First-principles data

With ωB97M-V//ωB97X-D3(BJ), we obtain for gaseous Si(vinyl)3 (name: trivinylsilicon) a Si 3p component of the MO hosting the attached electron after geometry relaxation of the anion of 56 %, a C 2p component of the MO hosting the attached electron after geometry relaxation of the anion of 19 %, a Si 3s component of the MO hosting the attached electron after geometry relaxation of the anion of 17 % and a root-mean-square orbital radius r_rms of the excess electron (relaxed anion) of 2.1 Å.

With ωB97M-V//ωB97X-D3(BJ), we obtain for gaseous Si2H4 (name: disilene) a Si 3p component of the MO hosting the attached electron after geometry relaxation of the anion of 84 %, a Si 3s component of the MO hosting the attached electron after geometry relaxation of the anion of 10 % and a root-mean-square orbital radius r_rms of the excess electron (relaxed anion) of 2.4 Å.